Computed values

| Compound | System | Functional | Remark | Result |
|---|---|---|---|---|
| the reaction Mo(CH2CHCH2)(Cp)* → Mo(CH2CHCH2)* + (Cp)* on Mo(321) | - | optB88-vdW//rev-vdW-DF2 | this method puts whole depositions too far uphill | Δ<sub>r</sub>E for separately adsorbed species -0.38 eV |
| amorphous HfO<sub>2</sub> with 6.7×10¹⁴ OH/cm² | reaction O-[C5H13O2Si]* + Hf(NMe2)4 → O-Hf(NMe2)3* + [C5H13O2Si]NMe2* (Hf(NMe2)4 = tetrakis(dimethylamido)hafnium) at a full inhibitor layer of trimethoxy(propyl)silane (bound by Si(nPr)(OMe)3 + H* → SiC5H13O2* + CH4O; 2.5 per nm²), less one molecule per cell,, 1.19 nm² of surface per supercell | r²SCAN+rVV10 | not checked against measurements; one patch of a glass that a learned potential made; other bonds change too | ΔE, separated reactants → adsorbed products -0.19 eV |
| amorphous SiO<sub>2</sub> with 4.1×10¹⁴ OH/cm² | reaction BuSH → SBu* + H* (by S-H scission, opening one of the surface's Si-O bonds; BuSH = butanethiol), 1.45 nm² of surface per supercell | HSE06-D3(BJ)//r²SCAN+rVV10 | not checked against measurements; one patch of a glass that a learned potential made; the slab has a lower form | ΔE, separated reactants → adsorbed products -0.34 eV |
| surface reaction CH<sub>3</sub>NH<sub>2</sub>(ads) → CH<sub>2</sub>NH<sub>2</sub>(ads) + H(ads) on C49-TiSi<sub>2</sub>(021) with Si termination (lattice parameters a < c < b) | - | r²SCAN+rVV10//rev-vdW-DF2 | not checked against measurements | Δ<sub>r</sub>E for separately adsorbed species -0.54 eV |